Computed values

TiIr$_2$Ga [P4/mmm, tetragonal] was studied in HISS, where its D(E) averaged from about 0.4 eV below to about 0.4 eV above E$_F$ equals 0.264 states/eV per atom.
Within DFT (PBEsol), ordered Sr$_{1.75}$Ca$_{0.25}$Ni [P1, triclinic] is found to have a computed energy gap of 0.00 eV.